Simulation summary

Q: What does r2SCAN give for GaAuMg2La (space group No. 107)?
A: The unscreened intraband plasma energy is 4.48 eV, the lowest unscreened intraband plasma energy over electric-field directions is 4.32 eV, the lowest plasmon energy ħω_pl is 11.59 eV, the localised surface plasmon Q factor (−ε1/ε2) for 633 nm light is 0.50, the absorptance averaged over the solar spectrum in the opaque limit is 36 % and the VLT (10 nm film) is 27 %.